Calculated properties

According to PBEsol, NbW8 (space group I4/mmm) has a density of states within about 0.2 eV of the Fermi level of 0.425 states/eV per atom, a shear modulus (Hill average) of 147.1 GPa, a Young's modulus (Hill average) of 380.5 GPa, an elastic constant C11 of 526.4 GPa, an elastic constant C12 of 198.2 GPa and an elastic constant C13 of 194.9 GPa. According to PBEsol, a (10-11)-oriented 4H-Ag surface (space group P63/mmc) (6.6 Å thin film) has a density of states within about 0.2 eV of the Fermi level of 0.331 states/eV per atom.